DFT results

Within DFT (r2SCAN), the 197Au Mössbauer spectrum of TiAuGa (space group F-43m) is found to have an Au quadrupole splitting of 0.00 mm/s.